DFT results

| Compound | System | Method | Remark | Result |
|---|---|---|---|---|
| amorphous SiO2 with 4.1 Si-CH3 per nm² | etch step (*O)2Si(CH3)2 + H2O(g) → (*O)2Si(CH3)(OH) + CH4(g) (H2O replacing CH3), at the Si that starts bonded to O at 1.64, O at 1.65, C at 1.84 and C at 1.85 Å, whose 1.85 Å bond breaks, 1.45 nm² cell | transition-state theory on rev-vdW-DF2//r2SCAN+rVV10 | r2SCAN+rVV10 missed its lab check on barriers; may include the release of crowding strain; one patch of a glass that a learned potential made; one site of one small amorphous model | log10 of the forward rate constant (s⁻¹) at 25 °C, starting from the adsorbed reactant -24.0; log10 of the forward rate constant (s⁻¹) at 250 °C, starting from the adsorbed reactant -9.0; log10 of the forward rate constant (s⁻¹) at 600 °C, starting from the adsorbed reactant -1.0 |
| β-Si3N4(0001) terminated with 6.0 NH2 and 6.0 NH groups per nm² | reaction N-H* + Sn(tBu)(NMe2)3 → N-Sn(tBu)(NMe2)2* + HNMe2 (first ligand exchange), simulation cell of area 1.50 nm² | transition-state theory on HSE06-D3(BJ)//r2SCAN+rVV10 | r2SCAN+rVV10 missed its lab check on barriers | log_10 k(100 °C) for barrier crossing by the adsorbed reactant (k in s⁻¹) -3.6; log_10 k(200 °C) for barrier crossing by the adsorbed reactant (k in s⁻¹) -0.1; log_10 k(300 °C) for barrier crossing by the adsorbed reactant (k in s⁻¹) 2.2; log_10 k(400 °C) for barrier crossing by the adsorbed reactant (k in s⁻¹) 3.8 |